Simulation summary

formula	space group	case	theory	remark	result
reactant-side complex on the gas-phase abstraction pathway from In(CH$_3$)$_3$ + H to In(CH$_2$)(CH$_3$)$_2$ + H$_2$	-	doublet	PW6B95-D3(BJ)//ωB97X-D3(BJ)	not checked against measurements	relative enthalpy at 298 K (vs. separated reactants) -50.1 kJ mol⁻¹
a-InGaZnO$_4$ model prepared by cooling at 270 K/ps	-	O atom (bonded to 1 In and 2 Zn; 3.81 Å from the defect) at interstitial H (charge -1; as a hydroxyl; nearest metals Zn at 2.4 Å, Ga at 2.4 Å, Ga at 2.5 Å, In at 2.7 Å and Zn at 2.7 Å)	r2SCAN	not checked against measurements; a learned potential made the glass; the structure isn't a minimum in HSE06; it may ionize in a larger cell; metals trap two of the electrons, and in HSE06 such forms are almost never as stable as charge +1; without the cell's charged background, about 0.2 eV higher per unit of positive charge; with the core hole its sign may differ	initial-state O 1s core-level binding energy shift relative to the O average in the defect-free film -1.12 eV; O 1s binding energy shift without final-state effects, relative to the same atom in the absence of the defect 0.02 eV
carbon dangling bond (three silicon neighbors) with added fluorine near the interface between Al$_2$O$_3$ and the (0001) face of 4H-SiC	-	1.0 Å into the 4H-SiC from interface 2, the C face, (000-1), of 4H-SiC against Al2O3	HSE06	one site in one model; a lower structure may be missing; the passivant doesn't stay bonded at the defect; the defect moves or rebonds away from this site; this method missed its lab check	position of the 0/-1 charge transition level relative to the valence-band maximum of 4H-SiC 0.95 eV; position of the -1/-2 charge transition level relative to the valence-band maximum of 4H-SiC 1.02 eV
gas-phase reaction Si(NMe2)3(OtBu) → Si(NMe2)3 + OtBu	-	-	a collision-limit estimate on PBE0-D3(BJ)	not checked against measurements	log10 of the upper-bound first-order rate constant (s⁻¹) in the high-pressure limit at 200 °C -31.7; log10 of the upper-bound first-order rate constant (s⁻¹) in the high-pressure limit at 300 °C -22.5; log10 of the upper-bound first-order rate constant (s⁻¹) in the high-pressure limit at 400 °C -16.0
a-Al$_2$O$_3$ with an OH site density of 7.2 sites/nm²	-	reaction O-H* + MoO2Cl2 → O-MoO2Cl* + HCl at a full inhibitor layer of butylamine (bound by BuNH2 + OH* → C4H10N* + H2O; 3.6 per nm²), less one molecule per cell,, 1.11 nm² cell	ωB97M-V//r²SCAN+rVV10	not checked against measurements; one patch of a glass that a learned potential made; the slab has a lower form	adsorbed-product state energy with respect to the isolated reactants -1.06 eV
polar orthorhombic (Pca21) ZrO2 with Mg on 3.12% of the cation sites and compensating vacancies on 1.56% of the O sites	-	(001) film at +2% biaxial strain, one quasi-random Zr31MgO63 cell	PBEsol	not checked against measurements	a 5.353 Å; cell parameter b 5.150 Å; unit-cell dimension along the c axis 5.022 Å
Ru-for-W substitution in amorphous WN	-	mean over sites	RPBE on r²SCAN geometries	not checked against measurements; a learned potential made the glass; some hops differ from the host atom's; sites were chosen for an easy hop of the host's atom	binding energy to a neighboring W vacancy (positive = attractive) -0.19 eV; ΔE$_a$ vs W self-diffusion, vacancy hop (barrier difference − binding) -0.24 eV
Ga$_2$O$_3$ (amorphous)	-	Ga atom (bonded to 5 O; to 4 O without the defect; 3.55 Å from the defect) at an O vacancy holding one H (charge -1; as H on metal; the missing O was bonded to 3 Ga; nearest metals Ga at 1.3 Å, Ga at 1.6 Å, Ga at 2.6 Å, Ga at 3.5 Å and Ga at 3.5 Å)	r2SCAN	not checked against measurements; a learned potential made the glass; metals trap two of the electrons, and in HSE06 such forms are almost never as stable as charge +1; without the cell's charged background, about 0.2 eV higher per unit of positive charge; with the core hole its sign may differ	initial-state Ga 1s core-level binding energy shift relative to the Ga average in the defect-free film -0.10 eV; Ga 1s binding energy shift without final-state effects, relative to the same atom in the absence of the defect -0.62 eV
CaF2	Fm-3m	fluorite-type structure, in tension along [100], other stresses relaxed	r2SCAN	past the first instability in r2SCAN	lateral strain in the [010] direction at 42.5% elongation -1.1 %; lateral strain in the [010] direction at 45% elongation -0.6 %; lateral strain in the [010] direction at 47.5% elongation -0.1 %; lateral strain in the [010] direction at 50% elongation 0.4 %; lateral strain in the [010] direction at 52.5% elongation 1.0 %; lateral strain in the [010] direction at 55% elongation 1.6 %
Cu	Fm$\bar{3}$m	S atom adsorption on the (111) surface, unreconstructed, with the A step (close-packed, with a square microfacet), on the vicinal (557) surface with terraces 12.4 Å wide, one S per 7.6 Å of step	RPBE on rescaled PBEsol geometries	not checked against measurements	energetic preference for the best step site over the best terrace site (positive for accumulation at steps) 0.32 eV; change in step energy per unit length on moving S from the terrace to the step -41 meV/Å; log₁₀(θ$_{step}$/θ$_{terrace}$) for the most favorable step and terrace sites in the dilute Boltzmann limit at 25 °C 5.4; log₁₀(θ$_{step}$/θ$_{terrace}$) for the most favorable step and terrace sites in the dilute Boltzmann limit at 200 °C 3.4; log₁₀(θ$_{step}$/θ$_{terrace}$) for the most favorable step and terrace sites in the dilute Boltzmann limit at 400 °C 2.4
polar orthorhombic (Pca21) HfO2 with Y on 6.25% of the cation sites and Ta on 6.25% of the cation sites	-	(001) film at +2% biaxial strain, one quasi-random Hf28Y2Ta2O64 cell, single domain, axis 1 the long one and 3 along the polarization as counted from fluorite	r²SCAN+rVV10	not checked against measurements	elastic modulus C44 90 GPa; elastic modulus C55 74 GPa; elastic modulus C66 111 GPa
amorphous In-Zn mixed oxide with a molar In-to-Zn ratio of 1:1	-	O atom (bonded to 2 In and 2 Zn; 3.08 Å from the defect) at interstitial H (charge +1; as a hydroxyl; nearest metals Zn at 2.4 Å, Zn at 2.6 Å, In at 2.6 Å, In at 2.8 Å and In at 3.0 Å)	LAK on r²SCAN geometries	such values missed their lab check; a learned potential made the glass	¹⁷O quadrupolar coupling constant C_Q -1.93 MHz